DFT results

Compound	Space group	Case	Functional	Remark	Result
Sc6PdSi2	P31m	Si-site Ge, 1 in every 6 substituted	HSE06	doubtful: the cells may differ in a second way, such as a distortion that only some of them made, so their differences needn't come from the stated change	ΔE_sub -0.44 eV
BaIrGe3	I4mm	-	optB88-vdW	-	density of states N(E) averaged over approximately EF ± 0.4 eV 0.417 states/eV per atom
L12 AuCu3	-	Au-site Co, 1 in every 8 substituted	r2SCAN	-	density of states N(E) averaged over approximately EF ± 0.4 eV 0.285 states/eV per atom; spin polarisation of the electronic states near the Fermi level -1.13 %; maximum spin magnetic moment on a single atom 1.926 μB
LaCoSi3	I4mm	-	HSE06	doubtful: it includes the strain energy of another functional's geometry	formation energy from the elements -0.60 eV per atom
TaRe3S4Te4	R3m	-	LDA	-	density of states N(E) averaged over approximately EF ± 0.4 eV 0.413 states/eV per atom
AuAsTe	Pca2_1	two-dimensional structure, layer number N = 1	HSE06+D3	-	calculated direct band gap 1.153 eV
Bi3O4Br	P4/mmm	neutral Br vacancy, 32-atom simulation cell, with respect to the elemental phases	HSE06	doubtful: it includes the strain energy of another functional's geometry	formation enthalpy 2.84 eV
Pd9Ni2Te	P4/mmm	neutral antisite Te on the Pd sublattice (site 4 of 4), supercell size: 24 atoms	PBEsol+DMFT	-	largest screened d-shell local moment in the paramagnetic phase 0.741 μB; maximum short-time (τ = 0) d-shell moment 1.052 μB
ordered In0.125Ga0.625Al0.25N	P-4m2	N-site Si (next to 1 Al and 3 Ga), 1 in every 16 substituted	r2SCAN	-	ΔE_sub 5.65 eV
In2Al4N3P3	P3m1	neutral N vacancy (site 2 of 3), supercell size: 48 atoms	r²SCANh	-	calculated largest gap near EF 0.271 eV; calculated energy gap between occupied and unoccupied states 0.000 eV; maximum spin magnetic moment on a single atom 0.038 μB
YAgOSe	R-3m	(11-20) surface, 7.9 Å film	HSE06	-	CBM depth below vacuum 3.58 eV
CaZn3Al	I4mm	Zn-site Ni (4-fold site), 1 in every 15 substituted	PBEsol	-	density of states N(E) averaged over approximately EF ± 0.4 eV 0.440 states/eV per atom